First-principles data

formula & system & functional & remark & lower limit of log10 of the uptake rate on Ru(0001) over that on hydroxylated Si3N4 at 250 °C & lower limit of log10 of the uptake rate on Ru(0001) over that on hydroxylated Si3N4 at 350 °C & upper-bound log₁₀ uptake-rate ratio, Ru(0001)/hydroxylated Si3N4, at 250 °C & upper-bound log₁₀ uptake-rate ratio, Ru(0001)/hydroxylated Si3N4, at 350 °C \\
\hline
clean Ru(0001) vs. β-Si3N4(0001) (6.0 OH/nm², 6.0 NH/nm²) & initial uptake of tricarbonyl(trimethylenemethane)ruthenium after the inhibitor 3-hexyne (100 Pa; a full layer wherever it stays), precursor at 10 Pa & transition-state theory on rev-vdW-DF2//r2SCAN+rVV10 (no better than guessing on published processes) & this method missed its lab check on sticking probabilities; first steps on ideal surfaces, not a film's selectivity; the limits are for a further step that takes 1 s or no time; the slab has a lower form; this approach missed its lab check on selectivity; uptake on Ru(0001) is rough; uptake on hydroxylated Si3N4 may be too low & -8.4 & -7.1 & -5.9 & -4.1 \\